Relaxed structures from a DFT study of N on Si's site at the Si core of the basal 90° Shockley partial in SiC (P63mc)

They can include metastable forms and reference structures, such as a clean host or a free molecule. Learned potentials proposed many of the starting structures, and made any amorphous part.

The defect in the dipole's cell (C448NSi447, net moment 1 μB), relaxed in r2SCAN:
896
Lattice="19.5527 -20.1928 -1.5565 17.7566 20.1928 1.5522 0 0 12.3107" pbc="T T T"
Si 8.976 -2.387 -0.185
C 8.89 -5.505 -0.061
C 17.571 -17.965 -0.014
Si 19.364 -17.342 -0.009
C 19.45 -15.449 -0.01
Si 15.932 -14.797 -0.009
Si 21.24 -14.824 -0.011
C 15.965 -12.907 -0.009
C 21.281 -12.921 -0.013
Si 14.2 -12.282 -0.009
Si 19.51 -12.288 -0.012
Si 24.852 -12.309 -0.021
C 14.202 -10.407 -0.011
C 19.52 -10.395 -0.011
C 24.865 -10.397 -0.016
Si 12.427 -9.794 -0.011
Si 17.742 -9.766 -0.01
Si 23.084 -9.754 -0.014
Si 28.432 -9.758 -0.019
C 12.412 -7.919 -0.017
C 17.722 -7.873 -0.01
C 23.077 -7.842 -0.012
C 28.44 -7.827 -0.014
Si 8.883 -7.354 -0.032
Si 14.171 -7.284 -0.011
Si 19.491 -7.24 -0.01
Si 24.859 -7.194 -0.013
Si 30.23 -7.196 -0.018
C 14.132 -5.407 -0.008
C 19.44 -5.349 -0.009
C 24.833 -5.281 -0.01
C 30.252 -5.271 -0.02
Si 10.645 -4.888 -0.018
Si 5.408 -4.812 -0.02
Si 15.876 -4.749 -0.006
Si 21.206 -4.704 -0.011
Si 32.074 -4.682 -0.015
Si 26.622 -4.609 0.015
C 10.654 -3.057 -0.008
C 5.49 -2.926 -0.018
C 15.777 -2.857 0
C 21.095 -2.809 -0.013
C 32.15 -2.776 -0.02
Si 13.992 -2.255 0.003
Si 3.789 -2.238 0.011
Si 19.275 -2.198 -0.006
Si 24.677 -2.104 0.006
Si 30.359 -2.094 -0.037
C 13.79 -0.367 0.027
C 19.072 -0.313 0
C 36.003 -0.303 -0.006
C 24.366 -0.231 -0.015
C 26.568 -2.671 0.054
C 4.053 -0.345 0.071
Si 5.931 0.243 0.122
Si 11.995 0.228 0.071
C 27.449 2.176 0.2
N 27.013 0.755 0.827
Si 9.408 0.204 1.202
C 8.072 -3.028 1.363
Si 25.255 0.612 1.38
C 8.969 2.095 1.412
C 20.227 -17.98 1.532
Si 22.036 -17.362 1.536
C 22.117 -15.466 1.529
C 16.8 -15.433 1.528
Si 23.918 -14.851 1.521
Si 18.58 -14.809 1.528
C 13.324 -12.883 1.534
C 18.62 -12.912 1.527
C 23.952 -12.938 1.52
Si 16.853 -12.282 1.528
Si 22.177 -12.294 1.524
C 11.548 -10.412 1.531
C 16.858 -10.399 1.528
C 22.19 -10.393 1.525
C 27.539 -10.406 1.519
Si 9.771 -9.809 1.528
Si 15.082 -9.779 1.528
Si 20.408 -9.76 1.528
Si 25.76 -9.751 1.522
C 9.764 -7.944 1.514
C 15.063 -7.895 1.527
C 20.393 -7.86 1.529
C 25.762 -7.828 1.525
Si 11.53 -7.327 1.528
Si 16.825 -7.257 1.529
Si 22.17 -7.222 1.527
Si 27.547 -7.18 1.528
C 6.257 -5.456 1.517
C 11.51 -5.465 1.53
C 16.775 -5.371 1.531
C 22.124 -5.326 1.527
C 27.552 -5.258 1.535
Si 8.03 -4.878 1.458
Si 13.243 -4.788 1.53
Si 18.53 -4.725 1.53
Si 23.898 -4.667 1.527
Si 29.364 -4.623 1.528
C 2.887 -2.87 1.541
C 13.17 -2.897 1.542
C 18.418 -2.832 1.532
C 23.793 -2.77 1.525
C 29.415 -2.699 1.527
Si 6.373 -2.358 1.527
Si 11.398 -2.312 1.526
Si 16.616 -2.217 1.541
Si 21.956 -2.173 1.528
Si 33.107 -2.17 1.522
C 1.341 -0.316 1.55
C 21.731 -0.289 1.524
C 33.344 -0.279 1.497
Si 19.919 0.33 1.537
Si 35.15 0.337 1.523
Si 29.842 0.426 1.494
C 14.386 2.178 1.55
C 19.735 2.221 1.543
Si 5.18 2.797 1.544
Si 10.754 2.757 1.515
Si 16.158 2.821 1.546
Si 21.477 2.869 1.542
Si 31.85 2.893 1.549
C 5.247 4.698 1.535
C 10.688 4.66 1.53
C 16.069 4.713 1.543
C 21.398 4.752 1.549
C 31.913 4.777 1.549
Si 7.055 5.308 1.508
Si 12.47 5.316 1.539
Si 17.84 5.356 1.544
C 7.076 7.231 1.525
C 12.443 7.228 1.54
C 17.798 7.251 1.545
C 28.425 7.316 1.55
Si 10.654 7.856 1.536
Si 16.013 7.871 1.543
Si 21.342 7.888 1.548
C 10.657 9.775 1.539
C 16.006 9.766 1.543
C 21.328 9.766 1.545
C 26.643 9.773 1.543
Si 14.228 10.404 1.542
Si 19.557 10.397 1.544
Si 24.867 10.382 1.544
C 24.866 12.25 1.537
C 14.25 12.311 1.544
C 19.571 12.288 1.544
Si 16.039 12.931 1.545
Si 21.347 12.899 1.543
C 16.093 14.826 1.547
C 21.389 14.781 1.543
Si 17.889 15.451 1.549
Si 27.61 -2.014 1.552
C 11.158 -0.422 1.593
C 16.401 -0.331 1.558
Si 3.15 0.303 1.567
Si 14.577 0.284 1.583
C 3.35 2.194 1.551
C 30.078 2.294 1.579
C 24.917 2.407 1.558
C 26.661 4.849 1.595
Si 23.148 5.406 1.558
Si 28.418 5.451 1.562
C 23.119 7.284 1.553
Si 26.65 7.912 1.555
C 18.001 17.347 1.555
Si 16.251 17.995 1.551
C 27.963 -0.066 1.663
Si 26.665 2.996 1.656
C 6.745 -0.523 1.758
C 8.278 -0.527 2.471
Si 8.809 -2.358 2.906
Si 8.883 -7.341 3.049
C 8.879 -5.481 3.022
Si 24.705 -2.102 3.031
C 24.504 -0.206 2.962
C 30.758 -0.241 2.983
Si 22.601 0.372 3.031
Si 32.527 0.362 3.036
Si 7.942 2.719 2.971
C 7.954 4.642 3.025
C 17.569 -17.964 3.065
Si 19.362 -17.341 3.069
C 19.448 -15.448 3.067
Si 15.947 -14.781 3.07
Si 21.238 -14.822 3.066
C 15.975 -12.897 3.069
C 21.28 -12.92 3.064
Si 14.207 -12.277 3.072
Si 19.509 -12.287 3.066
Si 24.854 -12.31 3.056
C 14.205 -10.405 3.07
C 19.519 -10.395 3.067
C 24.866 -10.397 3.061
Si 12.431 -9.796 3.069
Si 17.741 -9.767 3.068
Si 23.084 -9.754 3.064
Si 28.432 -9.757 3.06
C 12.418 -7.928 3.062
C 17.721 -7.874 3.068
C 23.078 -7.842 3.065
C 28.44 -7.826 3.066
Si 14.174 -7.285 3.065
Si 19.49 -7.24 3.068
Si 24.86 -7.193 3.064
Si 30.23 -7.196 3.067
C 14.135 -5.408 3.065
C 19.438 -5.35 3.069
C 24.836 -5.281 3.062
C 30.254 -5.272 3.073
Si 5.409 -4.818 3.066
Si 10.619 -4.833 3.051
Si 15.876 -4.747 3.07
Si 21.204 -4.705 3.066
Si 32.08 -4.69 3.068
Si 26.625 -4.605 3.062
C 5.495 -2.94 3.073
C 10.577 -2.937 3.057
C 15.774 -2.853 3.077
C 21.09 -2.812 3.064
C 32.168 -2.794 3.071
C 26.579 -2.668 3.056
Si 3.784 -2.248 3.08
Si 13.983 -2.248 3.085
Si 19.272 -2.198 3.071
Si 30.393 -2.101 3.064
C 13.705 -0.366 3.14
C 3.971 -0.349 3.11
C 19.064 -0.314 3.068
C 35.995 -0.301 3.071
Si 5.765 0.24 3.146
Si 0.499 0.321 3.091
Si 17.259 0.311 3.084
C 6.067 2.131 3.067
C 11.665 2.12 3.086
C 17.077 2.204 3.081
C 22.362 2.253 3.083
C 32.701 2.254 3.078
Si 13.456 2.782 3.089
Si 18.831 2.844 3.079
Si 24.075 2.935 3.109
Si 34.478 2.869 3.077
Si 29.276 3.007 3.116
C 13.378 4.681 3.08
C 18.743 4.731 3.082
C 24.029 4.805 3.109
C 29.298 4.856 3.096
Si 9.759 5.28 3.064
Si 15.158 5.336 3.083
Si 20.502 5.375 3.086
Si 31.067 5.437 3.089
Si 25.778 5.452 3.123
C 9.757 7.209 3.073
C 15.122 7.24 3.082
C 20.463 7.264 3.086
C 25.768 7.316 3.1
Si 7.977 7.865 3.067
Si 13.333 7.862 3.081
Si 18.683 7.879 3.083
Si 23.992 7.906 3.092
Si 29.309 7.917 3.088
C 13.33 9.769 3.081
C 18.671 9.766 3.083
C 23.982 9.772 3.084
Si 11.551 10.423 3.078
Si 16.898 10.4 3.082
Si 22.21 10.392 3.084
C 11.566 12.349 3.081
C 16.918 12.299 3.083
C 22.216 12.272 3.082
Si 18.699 12.919 3.084
Si 23.99 12.868 3.076
Si 13.364 12.955 3.081
C 18.752 14.809 3.086
C 13.407 14.857 3.081
Si 20.538 15.428 3.085
Si 15.218 15.47 3.085
C 15.32 17.369 3.086
Si 18.909 17.98 3.094
Si 11.825 0.219 3.187
C 27.531 2.4 3.198
Si 27.871 0.592 3.501
Si 8.341 0.213 4.293
C 8.058 -3.007 4.497
Si 29.966 0.542 4.482
C 8.796 2.081 4.502
C 20.225 -17.978 4.607
Si 22.033 -17.359 4.611
C 22.116 -15.464 4.603
C 16.802 -15.434 4.609
Si 18.581 -14.809 4.608
Si 23.917 -14.849 4.596
C 13.321 -12.89 4.611
C 18.621 -12.913 4.607
C 23.951 -12.938 4.595
Si 16.855 -12.281 4.609
Si 22.176 -12.294 4.601
C 11.549 -10.411 4.609
C 16.859 -10.398 4.608
C 22.19 -10.393 4.603
C 27.538 -10.409 4.595
Si 9.772 -9.81 4.605
Si 15.083 -9.775 4.608
Si 20.409 -9.759 4.605
Si 25.76 -9.752 4.6
C 9.765 -7.947 4.588
C 15.063 -7.891 4.606
C 20.394 -7.858 4.606
C 25.76 -7.827 4.603
Si 11.528 -7.325 4.593
Si 16.825 -7.256 4.607
Si 22.172 -7.219 4.604
Si 27.543 -7.175 4.605
C 6.257 -5.462 4.599
C 11.509 -5.46 4.584
C 16.774 -5.371 4.609
C 22.13 -5.32 4.604
C 27.534 -5.239 4.613
Si 8.021 -4.869 4.558
Si 13.25 -4.799 4.604
Si 18.529 -4.725 4.608
Si 23.908 -4.66 4.598
Si 29.336 -4.6 4.604
C 2.889 -2.864 4.621
C 13.185 -2.919 4.614
C 18.417 -2.832 4.61
C 23.819 -2.752 4.585
C 29.335 -2.626 4.602
Si 11.418 -2.365 4.627
Si 6.377 -2.299 4.609
Si 16.617 -2.217 4.615
Si 21.962 -2.168 4.595
Si 33.12 -2.173 4.602
C 1.355 -0.316 4.64
C 16.415 -0.331 4.622
C 21.725 -0.286 4.565
C 33.344 -0.281 4.589
Si 14.602 0.286 4.64
Si 19.912 0.33 4.595
Si 35.148 0.338 4.608
Si 25.132 0.397 4.603
C 3.364 2.189 4.634
C 14.402 2.18 4.623
C 19.726 2.221 4.616
C 24.959 2.295 4.643
C 30.145 2.392 4.634
Si 10.685 2.684 4.598
Si 5.2 2.782 4.627
Si 16.166 2.824 4.621
Si 21.467 2.867 4.619
Si 31.893 2.938 4.623
C 10.655 4.62 4.609
C 5.254 4.688 4.615
C 16.074 4.714 4.62
C 21.394 4.752 4.625
C 31.939 4.809 4.625
Si 7.062 5.295 4.587
Si 12.453 5.296 4.616
Si 17.842 5.357 4.621
Si 23.139 5.42 4.635
Si 28.423 5.453 4.643
C 7.079 7.223 4.602
C 12.435 7.217 4.617
C 17.8 7.252 4.622
C 23.114 7.293 4.631
C 28.424 7.319 4.631
Si 10.652 7.856 4.613
Si 16.014 7.871 4.62
Si 21.339 7.892 4.626
Si 26.649 7.917 4.636
C 10.656 9.775 4.615
C 16.006 9.767 4.62
C 21.326 9.769 4.623
C 26.642 9.776 4.622
Si 14.229 10.406 4.619
Si 19.556 10.398 4.622
Si 24.867 10.386 4.622
C 14.25 12.314 4.619
C 19.57 12.288 4.622
C 24.867 12.256 4.615
Si 16.039 12.932 4.621
Si 21.345 12.899 4.621
C 16.093 14.827 4.622
C 21.388 14.78 4.622
Si 17.889 15.452 4.625
C 18 17.351 4.631
Si 16.248 17.996 4.626
Si 27.381 -2.058 4.661
C 6.594 -0.403 4.688
Si 3.176 0.298 4.666
Si 26.664 2.992 4.704
C 26.658 4.848 4.667
C 11.029 -0.535 4.837
C 26.889 -0.229 4.822
C 9.486 -0.555 5.513
Si 8.976 -2.387 5.971
C 17.573 -17.965 6.145
Si 19.365 -17.342 6.148
C 19.451 -15.449 6.147
Si 15.935 -14.796 6.147
Si 21.24 -14.823 6.145
C 15.968 -12.906 6.146
C 21.281 -12.921 6.142
Si 14.203 -12.277 6.148
Si 19.51 -12.288 6.144
Si 24.851 -12.309 6.134
C 14.203 -10.404 6.147
C 19.52 -10.395 6.144
C 24.864 -10.397 6.138
Si 12.428 -9.793 6.147
Si 17.741 -9.766 6.146
Si 23.083 -9.754 6.141
Si 28.432 -9.761 6.135
C 12.412 -7.919 6.14
C 17.721 -7.873 6.146
C 23.076 -7.843 6.143
C 28.442 -7.833 6.138
Si 8.883 -7.354 6.124
Si 14.172 -7.284 6.146
Si 19.491 -7.239 6.145
Si 24.857 -7.196 6.142
Si 30.233 -7.206 6.132
C 8.89 -5.505 6.094
C 14.132 -5.407 6.148
C 19.439 -5.349 6.146
C 24.829 -5.284 6.144
C 30.261 -5.29 6.126
Si 10.645 -4.888 6.138
Si 5.408 -4.812 6.136
Si 15.877 -4.748 6.149
Si 21.205 -4.703 6.142
Si 32.081 -4.69 6.139
C 10.655 -3.057 6.147
C 5.489 -2.926 6.137
C 21.093 -2.806 6.137
C 32.165 -2.787 6.133
Si 19.274 -2.196 6.146
Si 30.38 -2.11 6.12
C 19.07 -0.311 6.147
C 24.243 -0.256 6.103
C 35.999 -0.302 6.145
C 30.667 -0.22 6.067
Si 22.5 0.354 6.129
Si 32.502 0.37 6.118
C 11.692 2.121 6.142
Si 7.953 2.723 6.09
C 7.957 4.645 6.125
Si 9.759 5.283 6.143
Si 7.977 7.864 6.144
Si 26.619 -4.62 6.174
C 15.779 -2.857 6.156
C 26.566 -2.689 6.226
Si 13.993 -2.255 6.159
Si 3.788 -2.238 6.166
Si 24.647 -2.112 6.16
C 13.792 -0.366 6.183
C 4.052 -0.345 6.226
Si 11.996 0.228 6.227
Si 0.492 0.323 6.165
Si 17.252 0.311 6.163
C 6.098 2.14 6.183
C 17.073 2.204 6.162
C 22.346 2.248 6.155
C 32.7 2.256 6.158
C 27.512 2.363 6.242
Si 13.469 2.794 6.153
Si 18.829 2.841 6.159
Si 24.063 2.938 6.162
Si 29.267 2.949 6.184
Si 34.479 2.868 6.16
C 13.383 4.688 6.155
C 18.743 4.729 6.161
C 24.025 4.807 6.167
C 29.291 4.821 6.178
Si 15.162 5.338 6.157
Si 20.502 5.374 6.165
Si 31.061 5.425 6.165
Si 25.777 5.45 6.197
C 9.758 7.211 6.15
C 15.124 7.241 6.158
C 20.463 7.263 6.165
C 25.767 7.315 6.178
Si 13.334 7.86 6.155
Si 18.683 7.879 6.162
Si 23.992 7.906 6.17
Si 29.309 7.92 6.167
C 13.333 9.767 6.156
C 18.671 9.766 6.161
C 23.982 9.772 6.162
Si 11.554 10.417 6.154
Si 16.897 10.4 6.16
Si 22.21 10.391 6.161
C 11.572 12.337 6.155
C 16.917 12.299 6.16
C 22.216 12.271 6.159
Si 18.698 12.92 6.161
Si 23.991 12.865 6.155
Si 13.367 12.951 6.159
C 18.752 14.81 6.163
C 13.414 14.851 6.16
Si 20.538 15.431 6.164
Si 15.221 15.468 6.162
C 15.329 17.366 6.165
Si 18.91 17.981 6.174
Si 5.931 0.243 6.278
Si 27.173 0.544 6.524
Si 9.408 0.204 7.357
C 8.072 -3.028 7.519
Si 8.03 -4.878 7.614
Si 25.08 0.536 7.57
C 8.969 2.095 7.568
C 20.227 -17.98 7.689
Si 22.036 -17.362 7.692
C 22.117 -15.466 7.685
C 16.799 -15.434 7.686
Si 23.918 -14.851 7.676
Si 18.579 -14.809 7.685
C 13.322 -12.889 7.687
C 18.62 -12.913 7.683
C 23.952 -12.939 7.675
Si 16.852 -12.283 7.685
Si 22.177 -12.295 7.68
C 11.547 -10.417 7.688
C 16.858 -10.4 7.685
C 22.19 -10.394 7.681
C 27.539 -10.408 7.674
Si 9.772 -9.811 7.685
Si 15.083 -9.78 7.687
Si 20.408 -9.761 7.683
Si 25.759 -9.754 7.677
C 9.765 -7.945 7.67
C 15.064 -7.895 7.684
C 20.391 -7.861 7.684
C 25.761 -7.832 7.68
Si 11.53 -7.327 7.684
Si 16.825 -7.257 7.685
Si 22.167 -7.224 7.682
Si 27.549 -7.192 7.681
C 6.256 -5.457 7.673
C 11.51 -5.465 7.686
C 16.775 -5.371 7.687
C 22.12 -5.328 7.683
C 27.559 -5.278 7.687
Si 13.244 -4.788 7.686
Si 18.531 -4.724 7.686
Si 23.893 -4.674 7.682
Si 29.385 -4.662 7.679
C 2.886 -2.87 7.697
C 13.171 -2.897 7.697
C 18.42 -2.83 7.689
C 23.777 -2.78 7.682
C 29.46 -2.767 7.677
Si 6.372 -2.358 7.682
Si 11.399 -2.312 7.682
Si 16.617 -2.216 7.697
Si 21.944 -2.172 7.684
Si 33.115 -2.175 7.679
Si 27.667 -2.103 7.734
C 11.159 -0.422 7.748
C 1.339 -0.316 7.705
C 16.405 -0.33 7.714
C 21.696 -0.291 7.683
C 33.353 -0.281 7.657
Si 3.148 0.303 7.722
Si 14.579 0.285 7.739
Si 19.902 0.329 7.694
Si 35.155 0.336 7.681
Si 29.947 0.391 7.655
C 3.35 2.194 7.706
C 14.387 2.178 7.705
C 19.727 2.221 7.698
C 30.084 2.285 7.717
C 24.908 2.389 7.71
Si 5.18 2.797 7.699
Si 10.754 2.757 7.67
Si 16.159 2.821 7.702
Si 21.47 2.866 7.698
Si 31.856 2.893 7.701
C 5.247 4.698 7.69
C 10.688 4.66 7.685
C 16.07 4.712 7.698
C 21.397 4.751 7.705
C 26.662 4.848 7.741
C 31.918 4.778 7.703
Si 7.055 5.308 7.663
Si 12.47 5.316 7.694
Si 17.84 5.355 7.7
Si 23.147 5.405 7.715
Si 28.423 5.455 7.713
C 7.076 7.23 7.68
C 12.444 7.227 7.695
C 17.798 7.251 7.7
C 23.119 7.283 7.71
C 28.425 7.319 7.705
Si 10.655 7.855 7.691
Si 16.013 7.87 7.699
Si 21.342 7.888 7.704
Si 26.649 7.91 7.716
C 10.658 9.773 7.693
C 16.006 9.766 7.699
C 21.328 9.766 7.701
C 26.642 9.772 7.702
Si 14.228 10.403 7.697
Si 19.557 10.397 7.7
Si 24.867 10.382 7.7
C 24.866 12.25 7.693
C 14.249 12.31 7.698
C 19.571 12.288 7.7
Si 16.038 12.931 7.7
Si 21.347 12.899 7.699
C 16.093 14.825 7.701
C 21.388 14.781 7.699
Si 17.889 15.451 7.703
C 18.001 17.348 7.709
Si 16.251 17.995 7.704
C 28.199 -0.252 7.817
Si 26.656 2.997 7.766
C 6.745 -0.523 7.914
C 8.278 -0.527 8.627
Si 8.809 -2.358 9.061
Si 7.942 2.719 9.126
C 17.567 -17.965 9.223
Si 19.36 -17.342 9.226
C 19.447 -15.449 9.224
Si 15.938 -14.788 9.227
Si 21.237 -14.823 9.222
C 15.97 -12.902 9.225
C 21.28 -12.92 9.219
Si 14.201 -12.286 9.229
Si 19.508 -12.288 9.222
Si 24.854 -12.311 9.212
C 14.204 -10.411 9.227
C 19.519 -10.396 9.223
C 24.866 -10.399 9.216
Si 12.43 -9.799 9.224
Si 17.741 -9.767 9.224
Si 23.083 -9.756 9.219
Si 28.432 -9.76 9.216
C 12.418 -7.93 9.218
C 17.721 -7.874 9.224
C 23.075 -7.846 9.22
C 28.441 -7.832 9.223
Si 8.883 -7.342 9.204
Si 14.174 -7.285 9.221
Si 19.49 -7.24 9.223
Si 24.856 -7.2 9.219
Si 30.233 -7.206 9.226
C 8.879 -5.481 9.177
C 14.135 -5.408 9.221
C 19.438 -5.35 9.225
C 24.829 -5.293 9.218
C 30.262 -5.292 9.233
Si 5.409 -4.818 9.221
Si 10.619 -4.833 9.206
Si 15.877 -4.747 9.226
Si 21.203 -4.705 9.223
Si 32.086 -4.697 9.225
Si 26.621 -4.635 9.21
C 5.495 -2.94 9.229
C 10.576 -2.937 9.212
C 15.775 -2.853 9.233
C 21.089 -2.811 9.226
C 32.181 -2.803 9.228
C 26.572 -2.72 9.192
Si 3.783 -2.248 9.236
Si 13.984 -2.248 9.241
Si 19.273 -2.198 9.23
Si 24.689 -2.115 9.189
Si 30.41 -2.118 9.216
C 19.067 -0.313 9.235
C 30.801 -0.252 9.17
C 35.995 -0.302 9.231
C 24.392 -0.235 9.153
Si 0.499 0.321 9.249
Si 17.261 0.311 9.245
Si 22.561 0.36 9.202
Si 32.55 0.36 9.21
C 6.067 2.131 9.222
C 11.665 2.12 9.241
C 17.076 2.204 9.239
C 22.354 2.246 9.238
C 32.697 2.253 9.238
Si 13.457 2.782 9.245
Si 18.831 2.843 9.237
Si 34.475 2.869 9.236
C 7.954 4.642 9.18
C 13.379 4.681 9.236
C 18.743 4.73 9.239
C 29.295 4.842 9.246
Si 9.759 5.279 9.219
Si 15.159 5.335 9.238
Si 20.502 5.374 9.242
Si 31.063 5.43 9.242
C 9.758 7.209 9.229
C 15.122 7.239 9.237
C 20.463 7.263 9.242
Si 7.977 7.864 9.223
Si 13.333 7.861 9.236
Si 18.683 7.879 9.239
Si 23.996 7.898 9.249
Si 29.307 7.911 9.246
C 13.331 9.768 9.236
C 18.671 9.766 9.238
C 23.985 9.766 9.24
Si 11.552 10.42 9.233
Si 16.897 10.4 9.238
Si 22.212 10.389 9.239
C 11.567 12.343 9.235
C 16.917 12.299 9.238
C 22.217 12.27 9.237
Si 18.698 12.919 9.239
Si 23.991 12.867 9.231
Si 13.365 12.951 9.236
C 18.751 14.809 9.241
C 13.41 14.851 9.236
Si 20.537 15.428 9.24
Si 15.22 15.468 9.24
C 15.326 17.366 9.242
Si 18.908 17.98 9.249
C 13.706 -0.366 9.295
C 3.97 -0.349 9.265
Si 5.765 0.24 9.301
Si 11.825 0.219 9.343
C 27.522 2.368 9.298
Si 24.069 2.928 9.259
Si 29.268 2.991 9.253
C 24.029 4.798 9.265
Si 25.787 5.419 9.287
C 25.772 7.293 9.263
Si 27.862 0.553 9.486
Si 8.34 0.213 10.449
C 26.827 -0.335 10.618
Si 29.93 0.526 10.63
C 9.766 -7.948 10.742
Si 11.529 -7.325 10.747
C 11.508 -5.46 10.739
Si 8.021 -4.869 10.713
C 8.058 -3.007 10.652
C 29.337 -2.636 10.746
Si 25.158 0.391 10.744
C 8.796 2.081 10.658
Si 7.063 5.295 10.742
C 20.225 -17.978 10.763
Si 22.033 -17.359 10.766
C 22.116 -15.464 10.759
C 16.797 -15.437 10.764
Si 18.578 -14.811 10.763
Si 23.917 -14.849 10.751
C 13.31 -12.909 10.767
C 18.619 -12.914 10.762
C 23.952 -12.938 10.751
Si 16.852 -12.283 10.764
Si 22.176 -12.295 10.757
C 11.548 -10.417 10.762
C 16.858 -10.399 10.763
C 22.19 -10.394 10.759
C 27.538 -10.409 10.752
Si 9.772 -9.812 10.759
Si 15.083 -9.778 10.763
Si 20.409 -9.76 10.761
Si 25.76 -9.753 10.755
C 15.063 -7.893 10.761
C 20.394 -7.858 10.761
C 25.76 -7.829 10.758
Si 16.825 -7.257 10.762
Si 22.172 -7.22 10.76
Si 27.543 -7.178 10.761
C 6.257 -5.463 10.754
C 16.774 -5.371 10.764
C 22.13 -5.321 10.761
C 27.534 -5.245 10.768
Si 13.25 -4.799 10.76
Si 18.529 -4.725 10.764
Si 23.909 -4.662 10.758
Si 29.338 -4.604 10.754
C 2.889 -2.865 10.777
C 13.185 -2.919 10.768
C 18.417 -2.833 10.768
C 23.824 -2.755 10.754
Si 11.417 -2.365 10.782
Si 6.376 -2.299 10.764
Si 16.617 -2.217 10.772
Si 21.966 -2.171 10.759
Si 33.12 -2.173 10.762
Si 27.39 -2.079 10.778
C 6.594 -0.403 10.843
C 1.356 -0.317 10.796
C 16.415 -0.331 10.781
C 21.739 -0.289 10.755
C 33.348 -0.281 10.763
Si 3.177 0.298 10.822
Si 14.603 0.286 10.796
Si 19.919 0.329 10.768
Si 35.15 0.337 10.773
C 3.365 2.189 10.79
C 14.402 2.18 10.779
C 19.729 2.22 10.776
C 24.947 2.276 10.787
C 30.109 2.371 10.79
Si 10.685 2.684 10.754
Si 5.2 2.782 10.783
Si 16.166 2.824 10.777
Si 21.47 2.864 10.777
Si 31.868 2.926 10.78
C 10.655 4.62 10.765
C 5.254 4.688 10.77
C 16.074 4.714 10.776
C 21.395 4.751 10.782
C 26.67 4.772 10.84
C 31.926 4.797 10.78
Si 12.453 5.296 10.771
Si 17.842 5.357 10.777
Si 23.141 5.417 10.789
Si 28.417 5.421 10.8
C 7.079 7.223 10.758
C 12.436 7.216 10.772
C 17.8 7.252 10.778
C 23.114 7.29 10.786
C 28.422 7.296 10.787
Si 10.652 7.856 10.768
Si 16.014 7.871 10.776
Si 21.339 7.891 10.781
Si 26.652 7.907 10.792
C 10.657 9.774 10.772
C 16.006 9.766 10.776
C 21.327 9.767 10.778
C 26.644 9.768 10.777
Si 14.229 10.406 10.775
Si 19.556 10.397 10.777
Si 24.869 10.382 10.777
C 14.249 12.313 10.776
C 19.57 12.287 10.778
C 24.868 12.253 10.77
Si 16.038 12.932 10.777
Si 21.346 12.897 10.776
C 16.093 14.826 10.779
C 21.387 14.779 10.777
Si 17.889 15.452 10.781
C 18 17.35 10.787
Si 16.249 17.995 10.784
Si 26.671 2.877 10.872
C 11.028 -0.535 10.992
C 9.485 -0.555 11.668
C 30.614 -0.208 12.233
Si 7.953 2.723 12.245
Si 0.494 0.323 12.322
Si 17.253 0.311 12.322
Si 22.563 0.361 12.3
Si 32.475 0.371 12.28
C 6.098 2.14 12.339
C 11.691 2.121 12.297
C 17.075 2.203 12.319
C 22.36 2.25 12.313
C 32.685 2.255 12.314
Si 13.468 2.794 12.308
Si 18.832 2.841 12.316
Si 24.074 2.943 12.313
Si 34.471 2.866 12.314
C 7.957 4.645 12.28
C 13.383 4.688 12.311
C 18.743 4.729 12.317
C 24.028 4.807 12.321
C 29.258 4.771 12.339
Si 9.759 5.283 12.299
Si 15.161 5.339 12.312
Si 20.502 5.374 12.32
Si 31.042 5.398 12.322
C 9.758 7.211 12.306
C 15.123 7.241 12.314
C 20.463 7.263 12.32
C 25.771 7.3 12.33
Si 7.977 7.864 12.3
Si 13.334 7.861 12.31
Si 18.683 7.879 12.317
Si 23.995 7.9 12.324
Si 29.304 7.912 12.321
C 13.332 9.767 12.312
C 18.671 9.766 12.316
C 23.984 9.767 12.317
Si 11.554 10.418 12.313
Si 16.897 10.4 12.315
Si 22.212 10.389 12.316
C 11.571 12.337 12.317
C 16.917 12.299 12.316
C 22.217 12.269 12.315
Si 18.698 12.919 12.317
Si 23.991 12.865 12.31
Si 13.366 12.951 12.317
C 18.752 14.81 12.319
C 13.413 14.851 12.321
Si 20.538 15.43 12.319
Si 15.221 15.468 12.32
C 15.329 17.366 12.323
Si 18.91 17.98 12.33
Si 29.223 2.876 12.365
Si 25.786 5.429 12.352
